First-principles data

With DFT-r2SCAN, we obtain for the (10-11) surface of Hf5N4 in R-3m (5.5 Å film) an electron work function of 3.86 eV.
Calculations on a neutral nickel vacancy (VNi) in Rh3Ni intermetallic in I4/mmm, #139 (32-atom cell) with DFT-r2SCAN yield an average outward relaxation of the first-neighbor shell around the defect of -0.014 Å and a maximum change in position of a host atom of 0.018 Å.
With PET-MAD-S 1.6 (machine-learned potential), we obtain for a substitutional bismuth impurity at the lead site (BiPb) in La3PbC (lanthanum lead carbide) in R-3m, #166 (1 in 7) a substitution energy of -0.31 eV.
With DFT-HSE06, we obtain for VNb4O12 (vanadium niobium oxide) in P1, #1 a unit cell dimension a of 5.082 Å, a b-axis length of 5.550 Å and a lattice constant c of 7.646 Å.
Calculations on Al3As2InN2 (11-20) in P3m1, #156 (7.3 Å film) with DFT-PBEsol yield a calculated electronic band gap of 0.54 eV.
With HISS, we obtain for CdPb2SeTe2 (110) in C2/m, #12 (4.2 Å film) a valence band maximum below the vacuum level of 5.38 eV.
Calculations on the (100) facet of Zr2Ni2Sb (zirconium nickel antimonide) in P4/mbm, #127 (10.2 Å film) with HSEsol yield an electronic DOS in a window of about ±0.2 eV centered on the Fermi energy of 0.439 states/eV per atom.
With PET-OMat-S (machine-learned potential), we obtain for BaAgInP2 in C2/m an isotropic shear modulus μ (Hill approximation) of 12.51 GPa, an E_VRH of 34.08 GPa, a VRH Poisson's ratio of 0.362, a speed of sound (longitudinal, polycrystalline) of 3.352 km s⁻¹, an isotropic aggregate VS of 1.556 km s⁻¹ and a Debye temperature ΘD from the average sound velocity of 173.7 K.
With DFT-HSE06, we obtain for As2Pd4Sb2Zr3 in I-42m, #121 a V/N of 21.3 A^3/atom.
With optPBE-vdW, we obtain for a substitutional cadmium impurity at the magnesium site (CdMg) (4-fold site) in Mg9Si5 (magnesium silicide) in P63/m, #176 (1 in 18) (remark: doubtful: it includes the strain energy of another functional's geometry) a substitution energy of 0.55 eV.
Calculations on SeTe2Zr3 in Cmcm, #63 with PET-OMat-S (machine-learned potential) yield an isotropic shear modulus μ (Hill approximation) of 54.05 GPa, an E_VRH of 136.4 GPa, an ω_max(Γ) of the simulation cell of 206.2 cm⁻¹, an excess enthalpy over a mechanical mixture of P63/mmc ZrTe and P63/mmc ZrSe of 28.24 meV/atom, a VRH Poisson's ratio of 0.262 and a speed of sound (longitudinal, polycrystalline) of 4.772 km s⁻¹.
Calculations on Sb7As in Fmm2 with rev-vdW-DF2 (remark: doubtful) yield an electronic DOS in a window of about ±0.4 eV centered on the Fermi energy of 0.202 states/eV per atom.
Calculations on a sheet of Hf4SSe9Ti in Cm, #8 (1 layer) with optB88-vdW (remark: doubtful: it includes the strain energy of another functional's geometry) yield a formation energy of -1.30 eV/atom.
Calculations on a substitutional lead impurity at the indium site (PbIn) (12-fold site) in ScPdIn2 intermetallic in C2/m, #12 (1 in 16) with r2SCAN+rVV10 yield a substitution energy of 0.29 eV.
Calculations on the (100) facet of Li5CuO4 (lithium copper oxide) in P-1, #2 (13.2 Å film) with DFT-r2SCAN yield a valence band maximum below the vacuum level of 4.49 eV.
With DFT-PBEsol, we obtain for C2InSiZr4 in P-6m2, #187 a bulk modulus K of 143 GPa.
With MACE-MPA-0+D3(BJ) (machine-learned potential), we obtain for a neutral As interstitial in Ga4Al4P5As3 in Pmm2 (32-atom cell, from the pure elements) (remark: doubtful: the cell, or its vacuum, may be too small for this result) an energy of formation of 2.77 eV.
With DFT-HSE06, we obtain for a neutral cesium vacancy (VCs) in CsKSe5 (cesium potassium selenide) in Cm, #8 (28-atom cell) a calculated max. energy gap near EF of 1.556 eV and a calculated energy gap between occupied and unoccupied states of 0.000 eV.
Calculations on Ba3CaAu2O4Cl2 in Pm with DFT-PBEsol yield a formation energy of -2.11 eV/atom.
Calculations on the (110) facet of Cs2NaTiCl6 (cesium sodium titanium chloride) in Fm-3m, #225 (14.6 Å film) with DFT (LDA) yield a magnetic moment per atom of 0.10 Bohr magnetons per atom.
With optB86b-vdW, we obtain for GeHfSi2TiV in Pmmn, #59 (remark: doubtful: it includes the strain energy of another functional's geometry) an excess enthalpy over a mechanical mixture of Cmmm Ti2VSi2Ge and Cmmm Hf2VSi2Ge of 8.913 meV/atom.
With DFT-r2SCAN, we obtain for the (001) facet of PdCuSn intermetallic in I4/mmm, #139 (20.3 Å film) (remark: doubtful) an electronic DOS in a window of about ±0.2 eV centered on the Fermi energy of 0.422 states/eV per atom.
With PET-MAD-S 1.6 (machine-learned potential), we obtain for the (010) facet of Pt3In2Sb (platinum indium antimonide) in Cmcm, #63 (7.1 Å film) a surface energy σ of 0.97 J m⁻².
With rVV10, we obtain for neutral lead on the tellurium site (PbTe) in Pb3Se3SnTe in P4mm, #99 (32-atom cell, from the pure elements) (remark: doubtful) an energy of formation of 1.74 eV.